Computed values

At the r2SCAN+rVV10 level, adsorbed N2O on bare Ni(111) (molecular adsorbate, areal density 1.20 nm⁻²) (remark: at best metastable, as a reacted form is lower in r2SCAN+rVV10) shows a Q_Bader(adsorbate), net of -1.15 e, a ΔΦ of 0.51 eV and an adsorbate spin magnetic moment from Hirshfeld partitioning (absolute value) of 0.09 μ_B.
According to r2SCAN+rVV10, adsorbed O3 on an unsupported MoSe2 monolayer (molecular adsorbate, areal density 0.66 nm⁻²) (remark: the gap nearly closes, so it's sensitive to the cell and method) has a Q_Bader(adsorbate), net of -0.18 e and a change in vacuum level on adsorption of 0.14 eV.
At the rev-vdW-DF2 level, SiH2I on Si-terminated tetragonal MoSi2(112) with 8.1 preadsorbed Cl atoms per nm² (simulation cell of 1.24 nm² in the surface plane) (remark: the surface itself rearranges; the layer rearranges into a lower form than its reference; the layer has a lower arrangement that the search missed; may include a further rebuilding of the surface) shows an adsorbate net charge from Bader charge analysis of 0.13 e, a Δφ on adsorption of -0.07 eV and a highest harmonic wavenumber of the adsorbate of 2227 cm^-1.
According to rev-vdW-DF2, N2O adsorbed on Ir(111) precovered with 3.1 acac per nm² (1.61 nm² cell, acac: acetylacetonate) (remark: an adsorbed state may be short-lived; the layer has a lower arrangement that the search missed; the search may have missed a lower arrangement of the layer) has an adsorbate net charge from Bader charge analysis of -0.86 e, a Δφ on adsorption of 0.36 eV and a highest harmonic wavenumber of the adsorbate of 1510 cm^-1.
At the rev-vdW-DF2 level, the Al(CH3)2 adsorbate on the CoAl(110) slab with mixed Al–Co termination and a pre-existing Cl adlayer of 6.6 atoms/nm² (simulation cell of 0.91 nm² in the surface plane) shows an adsorbate net charge from Bader charge analysis of 0.85 e, a Δφ on adsorption of -0.18 eV and a highest harmonic wavenumber of the adsorbate of 3008 cm^-1.
According to rev-vdW-DF2, H2O adsorbed on Ru(10-15) precovered with 1.2 dmpd per nm² (1.69 nm² cell, dmpd: 2,4-dimethylpentadienyl) has an adsorbate net charge from Bader charge analysis of 0.00 e, a Δφ on adsorption of -0.02 eV and a highest harmonic wavenumber of the adsorbate of 3449 cm^-1.
At the r2SCAN+rVV10 level, atomic N adsorbed on fluorinated α-Al2O3(1-102), with 8.2 terminal F and 8.2 bridging F per nm² (θ = 0.82 nm⁻²) (remark: the surface is metastable, as it has a lower form) shows a Q_Bader(adsorbate), net of 0.01 e, a change in vacuum level on adsorption of -0.03 eV and an adsorbate spin magnetic moment from Hirshfeld partitioning (absolute value) of 2.93 μ_B.
According to rev-vdW-DF2, cyclo-CH2CH2CH2CH2CH_ads at the Al/Ru-terminated RuAl(110) surface has an adsorbate net charge from Bader charge analysis of -0.28 e, a ΔΦ upon adsorption (1 adsorbate per 1.01 nm²) of -0.86 eV and a highest harmonic wavenumber of the adsorbate of 3002 cm^-1.
At the rev-vdW-DF2 level, Co(EtCp)2 adsorbed on Si-terminated CoSi2(111) precovered with 8.1 H per nm² (simulation cell of 1.49 nm² in the surface plane) (remark: the layer has a lower arrangement that the search missed) shows an adsorbate net charge from Bader charge analysis of -0.39 e, a Δφ on adsorption of -0.47 eV and a highest harmonic wavenumber of the adsorbate of 3147 cm^-1.
At the rev-vdW-DF2 level, CH2 on O-precovered Mo(110) (10.7 O/nm²) (simulation cell of 1.12 nm² in the surface plane) (remark: the layer has a lower arrangement that the search missed) shows an adsorbate net charge from Bader charge analysis of -0.66 e, a Δφ on adsorption of -0.09 eV and a highest harmonic wavenumber of the adsorbate of 2907 cm^-1.
According to rev-vdW-DF2, SiHCl3 on the Co/Si-terminated (100) surface of CoSi at an initial PF3 coverage of 4.3 nm⁻² (simulation cell of 1.17 nm² in the surface plane) (remark: an adsorbed state may be short-lived) has an adsorbate net charge from Bader charge analysis of 0.07 e, a Δφ on adsorption of -0.35 eV and a highest harmonic wavenumber of the adsorbate of 2253 cm^-1.
According to r2SCAN+rVV10, trimethylgallium adsorbed on clean GaSb(110) (molecular adsorbate, areal density 0.63 nm⁻²) (remark: at best metastable, as a reacted form is lower in r2SCAN+rVV10) has a Q_Bader(adsorbate), net of -0.11 e and a change in vacuum level on adsorption of -0.04 eV.
According to rev-vdW-DF2, SiH3 on the Ni/Si-terminated (111) surface of NiSi at an initial PF3 coverage of 2.6 nm⁻² (simulation cell of 1.16 nm² in the surface plane) has an adsorbate net charge from Bader charge analysis of 0.09 e, a Δφ on adsorption of -0.04 eV and a highest harmonic wavenumber of the adsorbate of 2167 cm^-1.
At the rev-vdW-DF2 level, RhCl3 adsorbed on Rh(111) already carrying 5.0 C2H5 adsorbates per square nanometre (simulation cell of 1.01 nm² in the surface plane) (remark: an adsorbed state may be short-lived; it may split as it lands) shows an adsorbate net charge from Bader charge analysis of -0.78 e, a Δφ on adsorption of 0.91 eV and a highest harmonic wavenumber of the adsorbate of 316 cm^-1.
According to rev-vdW-DF2, NbF5 adsorbed on Si-terminated NbSi2(10-12) precovered with 9.8 H per nm² (1.53 nm² cell) (remark: it may split as it lands) has an adsorbate net charge from Bader charge analysis of -0.16 e, a Δφ on adsorption of 0.44 eV and a highest harmonic wavenumber of the adsorbate of 687 cm^-1.
According to r2SCAN+rVV10, SiH3(NiPr2) adsorbate on the Ti-terminated face of bare TiN(111) (molecular adsorbate, areal density 1.08 nm⁻²) (remark: the slab's magnetism is unchecked; the slab's magnetism is probably much exaggerated; at best metastable, as a reacted form is lower in r2SCAN+rVV10) has a Q_Bader(adsorbate), net of -1.46 e, a ΔΦ of -1.31 eV and an adsorbate spin magnetic moment from Hirshfeld partitioning (absolute value) of 0.51 μ_B.